| Crystal | Space group | Case | Method | Remark | Result |
|---|---|---|---|---|---|
| A15 Zr<sub>3</sub>Sn | #223 | - | SevenNet-l3i5 (machine-learned potential) | - | highest zone-centre vibration of the computed cell 146.1 cm⁻¹ |
| HfPtPdAg | #119 | - | r2SCAN+rVV10 | - | formation energy -0.7 eV per atom |
| ordered Ga<sub>0.5</sub>Al<sub>0.5</sub>As | #156 | - | optPBE-vdW | - | volume 24 Å³ per atom |
| Ba<sub>2</sub>SF<sub>2</sub> | #164 | - | HSE06 hybrid DFT | - | calculated band gap 4.4 eV |
| ordered Cu<sub>2</sub>HgSi<sub>0.5</sub>Ge<sub>0.5</sub>S<sub>4</sub> | #6 | - | HSE06 hybrid DFT | - | calculated band gap 1.5 eV |
| δ-NbNi<sub>3</sub> | - | under uniaxial strain of +1% in the [010] direction | r2SCAN+rVV10 | - | density of states within about 0.2 eV of the Fermi level 0.633 states/eV per atom; energy relative to the unstrained cell 1.128 meV/atom; uniaxial stress, positive in tension 2.974 GPa |
| ordered In<sub>1.5</sub>Al<sub>1.5</sub>NAs<sub>2</sub> | #156 | - | HSE06 hybrid DFT | - | lowest optical phonon at the zone centre (negative if imaginary) -65.78 cm⁻¹ |
| Zr<sub>2</sub>AgAl | #25 | - | PET-MAD-S 1.6 (machine-learned potential) | doubtful: it relaxed to a cell whose proportions differ from the given one's by over 8% | volume 20 Å³ per atom |
| MgLaZnIn | #216 | - | r2SCAN+SOC | - | formation energy -0.4 eV per atom |
| NaRhTe<sub>2</sub> | #160 | - | r2SCAN meta-GGA | - | electron effective mass 0.22 electron masses |
| TaNbWRu | #99 | - | OFR2 | - | density of states within about 0.2 eV of the Fermi level 0.440 states/eV per atom; mean Fermi velocity 3.785 10⁵ m/s |
| RbSnS<sub>2</sub>F | #11 | - | WC | - | formation energy -1.4 eV per atom |